{"compound": "CHF3 on an otherwise clean W(110) surface", "system": "coverage 0.88 per nm², intact", "method": "r2SCAN+rVV10", "shortest bond from adsorbate F to surface W [Å]": 2.74, "largest change in C-F bond length on adsorption [Å]": 0.024, "largest change in C-H bond length on adsorption [Å]": 0.001}
{"compound": "atomic F adsorbed on bare monoclinic WO3(001)", "system": "coverage 0.92 per nm²", "method": "r2SCAN+rVV10", "remark": "a self-trapped state could be lower; the gap nearly closes, so it's sensitive to the cell and method", "shortest bond from adsorbate F to surface W [Å]": 1.91}